Computed values

AgAuO₃ [Cc] | DFT-HSE06 | atomic volume: 13.0 Å3/atom
HfTi₄MoN₆ [C2/m] | r²SCAN+rVV10 | atomic volume: 9.9 Å3/atom